DFT results

Q: What does r²SCAN give for AuBiAs (P3m1)?
A: The unscreened plasma frequency is 7.59 eV, the root-mean-square Fermi velocity is 10.5 ×10⁵ m/s, the electrical resistivity times electron MFP is 9.68 ×10⁻¹⁶ Ω m², the minimum plasma frequency is 6.76 eV, the max. plasma freq. is 7.98 eV and the figure of merit ρλ along the optimal transport axis is 8.93 ×10⁻¹⁶ Ω m².

Task: estimate the r²SCAN+rVV10 result for Sr2CaSnN (P4/mmm).
Answer: unscreened plasma frequency 2.70 eV, root-mean-square Fermi velocity 3.59 ×10⁵ m/s, electrical resistivity times electron MFP 26.2 ×10⁻¹⁶ Ω m², minimum plasma frequency 2.16 eV, max. plasma freq. 3.55 eV and figure of merit ρλ along the optimal transport axis 14.4 ×10⁻¹⁶ Ω m²

Q: What does r²SCAN give for Li2PdIn (F-43m)?
A: The unscreened plasma frequency is 7.34 eV, the root-mean-square Fermi velocity is 9.67 ×10⁵ m/s and the electrical resistivity times electron MFP is 9.04 ×10⁻¹⁶ Ω m².

Q: What does r²SCAN give for Ti4RhZn (P4/mmm)?
A: The unscreened plasma frequency is 3.64 eV, the root-mean-square Fermi velocity is 3.55 ×10⁵ m/s, the electrical resistivity times electron MFP is 13.8 ×10⁻¹⁶ Ω m², the minimum plasma frequency is 2.24 eV, the max. plasma freq. is 4.16 eV and the figure of merit ρλ along the optimal transport axis is 10.6 ×10⁻¹⁶ Ω m².

Q: What does r²SCAN give for Y2InGe (P21/m)?
A: The unscreened plasma frequency is 3.23 eV, the root-mean-square Fermi velocity is 3.94 ×10⁵ m/s, the electrical resistivity times electron MFP is 19.7 ×10⁻¹⁶ Ω m², the minimum plasma frequency is 1.94 eV, the max. plasma freq. is 4.59 eV and the figure of merit ρλ along the optimal transport axis is 9.95 ×10⁻¹⁶ Ω m².

Task: estimate the r²SCAN result for BaLa4Mg5 (P4/mmm).
Answer: unscreened plasma frequency 2.88 eV, root-mean-square Fermi velocity 3.39 ×10⁵ m/s, electrical resistivity times electron MFP 23.4 ×10⁻¹⁶ Ω m², minimum plasma frequency 2.79 eV, max. plasma freq. 2.93 eV and figure of merit ρλ along the optimal transport axis 21.4 ×10⁻¹⁶ Ω m²

Task: estimate the r²SCAN result for Hf2TiAuN (P4/mmm).
Answer: unscreened plasma frequency 3.06 eV, root-mean-square Fermi velocity 3.81 ×10⁵ m/s, electrical resistivity times electron MFP 23.1 ×10⁻¹⁶ Ω m², minimum plasma frequency 3.03 eV, max. plasma freq. 3.11 eV and figure of merit ρλ along the optimal transport axis 19.5 ×10⁻¹⁶ Ω m²

Task: estimate the r²SCAN result for Ca5Au4Zn (P4/mmm).
Answer: unscreened plasma frequency 6.10 eV, root-mean-square Fermi velocity 6.93 ×10⁵ m/s, electrical resistivity times electron MFP 10.3 ×10⁻¹⁶ Ω m², minimum plasma frequency 5.98 eV, max. plasma freq. 6.16 eV and figure of merit ρλ along the optimal transport axis 9.93 ×10⁻¹⁶ Ω m²

Task: estimate the r²SCAN result for Sr2Ru2GeN (Immm).
Answer: unscreened plasma frequency 4.25 eV, root-mean-square Fermi velocity 5.54 ×10⁵ m/s, electrical resistivity times electron MFP 16.8 ×10⁻¹⁶ Ω m², minimum plasma frequency 0.56 eV, max. plasma freq. 5.81 eV and figure of merit ρλ along the optimal transport axis 9.46 ×10⁻¹⁶ Ω m²

Q: What does r²SCAN give for Sr2Ag2Sn3 (C2/m)?
A: The unscreened plasma frequency is 3.83 eV, the root-mean-square Fermi velocity is 5.72 ×10⁵ m/s, the electrical resistivity times electron MFP is 21.3 ×10⁻¹⁶ Ω m², the minimum plasma frequency is 3.70 eV, the max. plasma freq. is 3.97 eV and the figure of merit ρλ along the optimal transport axis is 19.7 ×10⁻¹⁶ Ω m².

Q: What does r²SCAN give for TiTa4Ir5 (P4/mmm)?
A: The unscreened plasma frequency is 6.28 eV, the root-mean-square Fermi velocity is 5.85 ×10⁵ m/s, the electrical resistivity times electron MFP is 7.96 ×10⁻¹⁶ Ω m², the minimum plasma frequency is 5.17 eV, the max. plasma freq. is 6.77 eV and the figure of merit ρλ along the optimal transport axis is 6.76 ×10⁻¹⁶ Ω m².

Q: What does r²SCAN give for CrNi14Ir (Amm2)?
A: The unscreened plasma frequency is 4.12 eV, the root-mean-square Fermi velocity is 2.55 ×10⁵ m/s, the electrical resistivity times electron MFP is 9.30 ×10⁻¹⁶ Ω m², the minimum plasma frequency is 3.56 eV, the max. plasma freq. is 4.73 eV and the figure of merit ρλ along the optimal transport axis is 7.76 ×10⁻¹⁶ Ω m².

Q: What does r²SCAN give for ScZr4As5 (Immm)?
A: The unscreened plasma frequency is 4.80 eV, the root-mean-square Fermi velocity is 6.31 ×10⁵ m/s, the electrical resistivity times electron MFP is 14.3 ×10⁻¹⁶ Ω m², the minimum plasma frequency is 4.10 eV, the max. plasma freq. is 5.55 eV and the figure of merit ρλ along the optimal transport axis is 11.2 ×10⁻¹⁶ Ω m².

Q: What does r²SCAN+rVV10 give for BaPtAgSb2 (P4/nmm)?
A: The unscreened plasma frequency is 3.84 eV, the root-mean-square Fermi velocity is 6.95 ×10⁵ m/s, the electrical resistivity times electron MFP is 24.4 ×10⁻¹⁶ Ω m², the minimum plasma frequency is 2.67 eV, the max. plasma freq. is 4.31 eV and the figure of merit ρλ along the optimal transport axis is 19.9 ×10⁻¹⁶ Ω m².

Task: estimate the r²SCAN result for NpPt3 (P63/mmc).
Answer: unscreened plasma frequency 1.51 eV, root-mean-square Fermi velocity 2.18 ×10⁵ m/s, electrical resistivity times electron MFP 59.9 ×10⁻¹⁶ Ω m², minimum plasma frequency 1.35 eV, max. plasma freq. 1.80 eV and figure of merit ρλ along the optimal transport axis 46.5 ×10⁻¹⁶ Ω m²

Task: estimate the r²SCAN result for beta-strontium disilicide (I41/amd).
Answer: unscreened plasma frequency 3.60 eV, root-mean-square Fermi velocity 6.45 ×10⁵ m/s, electrical resistivity times electron MFP 25.3 ×10⁻¹⁶ Ω m², minimum plasma frequency 2.93 eV, max. plasma freq. 3.90 eV and figure of merit ρλ along the optimal transport axis 22.1 ×10⁻¹⁶ Ω m²

Q: What does r²SCAN give for EuAu2Ge2 (I4/mmm)?
A: The unscreened plasma frequency is 4.61 eV, the root-mean-square Fermi velocity is 6.39 ×10⁵ m/s, the electrical resistivity times electron MFP is 15.2 ×10⁻¹⁶ Ω m², the minimum plasma frequency is 4.25 eV, the max. plasma freq. is 5.26 eV and the figure of merit ρλ along the optimal transport axis is 12.0 ×10⁻¹⁶ Ω m².

Q: What does r²SCAN give for TiCoSi (P21/m)?
A: The unscreened plasma frequency is 1.70 eV, the root-mean-square Fermi velocity is 1.96 ×10⁵ m/s, the electrical resistivity times electron MFP is 36.3 ×10⁻¹⁶ Ω m², the minimum plasma frequency is 1.02 eV, the max. plasma freq. is 2.53 eV and the figure of merit ρλ along the optimal transport axis is 17.7 ×10⁻¹⁶ Ω m².

Task: estimate the r²SCAN result for LaFeGa4 (Pmma).
Answer: unscreened plasma frequency 1.99 eV, root-mean-square Fermi velocity 2.72 ×10⁵ m/s, electrical resistivity times electron MFP 38.1 ×10⁻¹⁶ Ω m², minimum plasma frequency 1.64 eV, max. plasma freq. 2.27 eV and figure of merit ρλ along the optimal transport axis 27.6 ×10⁻¹⁶ Ω m²

Q: What does r²SCAN give for Ni2Si (Pnma)?
A: The unscreened plasma frequency is 4.38 eV, the root-mean-square Fermi velocity is 3.97 ×10⁵ m/s, the electrical resistivity times electron MFP is 11.6 ×10⁻¹⁶ Ω m², the minimum plasma frequency is 4.16 eV, the max. plasma freq. is 4.50 eV and the figure of merit ρλ along the optimal transport axis is 10.5 ×10⁻¹⁶ Ω m².
As measured, it has a plasma energy of 2.4 eV (optical).

Q: What does r²SCAN give for NbPt6Zn (P4/mmm)?
A: The unscreened plasma frequency is 3.32 eV, the root-mean-square Fermi velocity is 3.60 ×10⁵ m/s, the electrical resistivity times electron MFP is 18.2 ×10⁻¹⁶ Ω m², the minimum plasma frequency is 3.19 eV, the max. plasma freq. is 3.39 eV and the figure of merit ρλ along the optimal transport axis is 17.8 ×10⁻¹⁶ Ω m².

Task: estimate the r²SCAN result for ZrNi3Si2 (P6/mmm).
Answer: unscreened plasma frequency 3.97 eV, root-mean-square Fermi velocity 4.86 ×10⁵ m/s, electrical resistivity times electron MFP 16.1 ×10⁻¹⁶ Ω m², minimum plasma frequency 2.89 eV, max. plasma freq. 5.54 eV and figure of merit ρλ along the optimal transport axis 8.55 ×10⁻¹⁶ Ω m²

Task: estimate the r²SCAN result for Y5Rh4Pd (P4/mmm).
Answer: unscreened plasma frequency 4.29 eV, root-mean-square Fermi velocity 5.48 ×10⁵ m/s, electrical resistivity times electron MFP 16.4 ×10⁻¹⁶ Ω m², minimum plasma frequency 3.68 eV, max. plasma freq. 5.29 eV and figure of merit ρλ along the optimal transport axis 12.9 ×10⁻¹⁶ Ω m²

Task: estimate the r²SCAN result for ordered LaCuGe0.5Si0.5 (P-6m2).
Answer: unscreened plasma frequency 2.10 eV, root-mean-square Fermi velocity 3.90 ×10⁵ m/s, electrical resistivity times electron MFP 49.4 ×10⁻¹⁶ Ω m², minimum plasma frequency 1.16 eV, max. plasma freq. 2.44 eV and figure of merit ρλ along the optimal transport axis 38.8 ×10⁻¹⁶ Ω m²